DFT results

At the DFT (r2SCAN) level, the interface of Au(001) on GaAs(001) (remark: an idealized interface; this method failed its lab check on Si and Ge) shows an n-type Schottky barrier height of 0.60 eV and a p-type SBH of 0.36 eV.
According to r2SCAN+rVV10 with HSE06 band edges, a HfIr3(100) [Pm-3m]/Cu2CdSnS4(001) [I-42m] stack (remark: this method failed a lab check: a barrier's change between two metals on one substrate) has an electron Schottky barrier of 0.36 eV and a hole Schottky barrier of 0.71 eV.